First-principles data

Ra2GeO4 [Pbam, #55]
functional: r2SCAN
magnetic moment: 0.00 μ_B/atom

AlF3 (aluminum trifluoride) [P6/mmm, #191]
functional: r2SCAN
magnetic moment: 0.00 μ_B/atom

LiCuAl2S4 [P-4m2, #115]
functional: HSE06
magnetic moment: 0.00 μ_B/atom

TmTi30C31 [R-3, #148]
functional: r2SCAN
remark: 4f moments left out
magnetic moment: 0.00 μ_B/atom

V2TeO8 [P-3, #147]
functional: r2SCAN+U+rVV10
magnetic moment: 0.00 μ_B/atom

SrLaMnAlO6 [F-43m]
functional: PBEsol
magnetic moment: 0.00 μ_B/atom

Ga2S3 (gallium sesquisulfide) [Imm2, #44]
functional: r2SCAN+rVV10
magnetic moment: 0.00 μ_B/atom

Ta2SiC [P63/mmc, #194]
functional: r2SCAN
magnetic moment: 0.00 μ_B/atom

LiCa4AgAs2Se2 [Pmmn, #59]
functional: HSE06
magnetic moment: 0.00 μ_B/atom

Mn3Fe8Si5 [Pm-3m]
functional: r2SCAN
magnetic moment: 0.00 μ_B/atom

Ta4Zn2C3 [P-3m1, #164]
functional: r2SCAN
magnetic moment: 0.00 μ_B/atom

LiB22N22 [P-1, #2]
functional: r2SCAN+rVV10
magnetic moment: 0.00 μ_B/atom

MgCo2S4 (magnesium cobalt sulfide) [Fd-3m, #227]
functional: r2SCAN
magnetic moment: 0.00 μ_B/atom

AgTiTe2 [P-3m1, #164]
functional: r2SCAN
remark: the magnetic order is undecided
magnetic moment: 0.25 μ_B/atom

KNaSr2Ti2Ta2N8 [P4mm, #99]
functional: r2SCAN
magnetic moment: 0.00 μ_B/atom

Re3B4 [P63/mmc]
functional: r2SCAN
magnetic moment: 0.00 μ_B/atom

BeP2 [C2/c]
functional: r2SCAN
magnetic moment: 0.00 μ_B/atom

BaMn2Co4Ge2 [P4/mmm, #123]
functional: r2SCAN
remark: the magnetic order is undecided
magnetic moment: 1.25 μ_B/atom

B1 lead(II) selenide
functional: vdW-DF3-opt2
magnetic moment: 0.00 μ_B/atom

Sc2TeS2 [R-3m, #166]
functional: r2SCAN
magnetic moment: 0.00 μ_B/atom

Zr3Al3C5 [P63/mmc, #194]
functional: r2SCAN
magnetic moment: 0.00 μ_B/atom

Sr2HgO3 [R-3m, #166]
functional: r2SCAN+rVV10
magnetic moment: 0.00 μ_B/atom

La5RhTe4 [P4/nmm, #129]
functional: r2SCAN+rVV10
magnetic moment: 0.00 μ_B/atom

ZnGa8Al3As12 [P-42m, #111]
functional: r2SCAN
magnetic moment: 0.00 μ_B/atom

NbMnCo2 [Imm2, #44]
functional: r2SCAN
magnetic moment: 1.45 μ_B/atom

Ta2NiS6 [Cmc21, #36]
functional: r2SCAN+rVV10
magnetic moment: 0.00 μ_B/atom

MgAl2O4 [P21/m]
functional: r2SCAN
magnetic moment: 0.00 μ_B/atom

Sr3Ge2As4 [C2/c, #15]
functional: r2SCAN
magnetic moment: 0.00 μ_B/atom

Hg3Ti5Br10 [P21/m]
functional: rev-vdW-DF2
magnetic moment: 0.00 μ_B/atom

Ag [Im-3m]
functional: r2SCAN+rVV10
magnetic moment: 0.00 μ_B/atom

BaSr4O5 [R-3m, #166]
functional: r2SCAN+rVV10
magnetic moment: 0.00 μ_B/atom

FeAl(AsO4)2 [C2, #5]
functional: r2SCAN+U
magnetic moment: 0.00 μ_B/atom